First-principles data

At the DFT-r2SCAN level, platinum diphosphide (Pa3̄) (keeping the PtAs₂ lattice) shows a bulk modulus of 83 GPa.
According to MACE-MPA-0 (machine-learned potential), D022 HfAl3 (I4/mmm) has a volume of 17 Å³ per atom.
At the PET-OMat-S (machine-learned potential) level, ferroelectric orthorhombic hafnia (pressure: 9 GPa) shows an enthalpy relative to the fluorite structure of -41.18 meV/atom.
According to MACE-MPA-0 (machine-learned potential), Sn₄Ge₃Pb₃ (Imm2) has a lowest optical phonon at the zone centre (negative if imaginary) of 14.15 cm⁻¹.